MoO₅P in P4/n
functional: r2SCAN+U
volumetric mass density: 4.18 g/cm³
decomposition energy (negative if stable): -25 meV per atom
experiment: density = 4.19 g/cm³ (single crystal, X-ray density, X-ray diffraction)

PbRhSc₂ in Fm3̄m
functional: PBEsol
total magnetic moment per atom: 0.00 μB per atom

CuCsTe₄ in Pnnm
functional: r2SCAN+rVV10
formation energy from the elements: -0.40 eV/atom

PbGaSrH in P3m1
functional: r²SCAN
cell volume per atom: 23.0 Å3/atom

V₂MnRb₂O₆Cl₂ in Cm
functional: r2SCAN+U
cell volume per atom: 19.0 Å3/atom

RbLiBeF4 in P3
functional: r²SCAN
formation energy from the elements: -3.28 eV/atom

GdZn in Pm-3m
functional: PBE
formation energy from the elements: -0.36 eV/atom

Ta3Ni4Ir3Pt2 in C2/m
functional: r²SCAN
computed bandgap energy: 0.00 eV

TcK₂Br₆ in Fm3̄m
functional: r2SCAN+rVV10
total magnetic moment per atom: 0.00 μB per atom

Sr2HgF6 in I4/mmm
functional: r²SCAN
cell volume per atom: 15.5 Å3/atom

Na2Zn in I4/mmm
functional: r²SCAN
formation energy from the elements: 0.12 eV/atom

VNa₃O₃S in R3c
functional: HSE06
computed bandgap energy: 4.37 eV

LaLiAs in P6₃/mmc
functional: r²SCAN
largest atomic magnetic moment: 0.23 Bohr magnetons
volume magnetization μ0M: 0.12 T
absolute value of the spin polarization at EF: 11 %
E(lowest non-FM order) − E(FM): 42.3 meV per magnetic atom

Na2TcI6 in R-3
functional: r2SCAN+rVV10
total magnetic moment per atom: 0.00 μB per atom

NaLiV2Cl6 in P312
functional: r2SCAN+U
largest atomic magnetic moment: 2.52 Bohr magnetons
volume magnetization μ0M: 0.00 T
E(lowest non-FM order) − E(FM): -13.2 meV per magnetic atom

CuTiSi in P6̄2m
functional: PBE
volumetric mass density: 5.57 g/cm³
E_coh: 4.97 eV/atom
DOS at the Fermi level: 0.77 per eV per atom

manganese(II) tantalate (MnTa₂O₆) in P3̄1m
functional: r2SCAN+U
formation energy from the elements: -2.94 eV/atom

CrSc₂MnO₆ in P2₁/c
functional: r²SCAN
cell volume per atom: 10.2 Å3/atom

TaTlCl₆ in R3̄
functional: PBE
cell volume per atom: 33.9 Å3/atom

TlLi₂BO₃ in P1̄
functional: r²SCAN
volumetric mass density: 4.82 g/cm³
decomposition energy (negative if stable): 26 meV per atom
E_coh: 4.92 eV/atom

VKCl₃ in Pnma
functional: r2SCAN+U+rVV10
volumetric mass density: 2.78 g/cm³
decomposition energy (negative if stable): 22 meV per atom

Li2Y3CuGe3 in R3m
functional: r²SCAN
modulus of rigidity: 52.2 GPa
Young's modulus E: 126 GPa

H₆O₂NaAl₃F₁₂ in Pmna
functional: r2SCAN+rVV10
formation energy from the elements: -2.75 eV/atom

BaCe2O4 in Fd-3m
functional: r²SCAN
formation energy from the elements: -3.41 eV/atom

CuPb₂LiO₄ in I4mm
functional: r²SCAN
cell volume per atom: 15.9 Å3/atom

dicesium carbonate (Cs₂CO₃) in P6₃/mmc
functional: HSE06
computed direct band gap: 4.89 eV

Cu₄K₃S₈ in Imm2
functional: r²SCAN
volumetric mass density: 2.29 g/cm³
decomposition energy (negative if stable): 152 meV per atom
E_coh: 3.27 eV/atom
DOS at the Fermi level: 0.16 per eV per atom

Eu₂IF₃ in P6₃/mmc
functional: r2SCAN+U, with Eu²⁺ and U = 5 eV
energy gap Eg including the 4f states at the r2SCAN+U level: 3.81 eV

BaCa2Bi2 in P-3m1
functional: DD-r2SCANH with spin-orbit coupling
DD-r2SCANH minimum direct gap minus fundamental gap: 0.29 eV

Be₂RbCN₃ in C2
functional: r2SCAN+rVV10
formation energy from the elements: -0.83 eV/atom

RbBrF₂ in I4/mcm
functional: r2SCAN+rVV10
total magnetic moment per atom: 0.00 μB per atom

FeMn₂VP₄ in Cc
functional: r²SCAN
largest atomic magnetic moment: 2.67 Bohr magnetons
volume magnetization μ0M: 0.58 T
absolute value of the spin polarization at EF: 63 %
E(lowest non-FM order) − E(FM): 9 meV per magnetic atom